DFT results

Compound; System; Theory; Remark; Result
inward N diffusion step at the NiSi(010) surface terminated by Ni and Si; b < a < c setting, least strongly bound atom of a 5.2 nm⁻² N adlayer (3/cell), the rest staying adsorbed, lowest-energy surface site → lowest-energy site ≤ 2.15 Å deep; rev-vdW-DF2 + harmonic transition-state theory; not checked against measurements; "log10 k (k in s⁻¹) at 200 °C -12.7; log10 k (k in s⁻¹) at 300 °C -8.2; log10 k (k in s⁻¹) at 400 °C -5.1"
Si(110), with one H on each top Si atom; "etch step F2(g) → F (on the site's neighbour Si) + F (on the site's own Si), with the surface's Si-Si parted (the first reaction of F2 near the Si-Si back bond of (*Si)(*SiH)SiF2; once the site has reacted with 1 HF), 1.25 nm² cell"; HSE06-D3(BJ)//r2SCAN+rVV10 with a ωB97M-V cluster correction; not checked against measurements; product energy relative to the separated reactants -7.67 eV
amorphous GeSe; reaction Ge-Ge + HCl → Ge-Cl + H-Ge of one molecule with one Ge-Ge bond, at one 2.6 Å bond picked for a low transition state, with the attacked Ge bonded to 3 Se and 1 Ge, and the leaving Ge to 2 Se and 1 Ge at angles of 92° and 93° to the bond; transition-state theory on r2SCAN+rVV10; "not checked against measurements; a learned potential made the glass; the highest of 2 saddles; the attacked bond doesn't fully break; no tunnelling or back reaction"; log10(A/s⁻¹) at 900 °C (ZPE term included in A) 13.1
fluorinated rutile SnO2(110), with 9.3 F per nm²; reaction Sn* + F* + Hdmae(g) → Sn(dmae)* + HF(g) (dmae = 2-dimethylaminoethoxide) at a top Sn atom (originally bonded to 5 O and 1 F), 1.29 nm² cell; RPBE//r2SCAN+rVV10; "not checked against measurements; a ligand is more a radical than an anion; a state may be metastable; its electronic state is in doubt; sensitive to the slab's thickness"; ligand uptake energy (negative = exothermic) -0.40 eV